Computed values

BeSiO3 (space group #167); DFT (r2SCAN); average volume per atom: 7 Å^3/atom
Ba2Ni2O5 (space group #43); DFT (PBEsol); average volume per atom: 15 Å^3/atom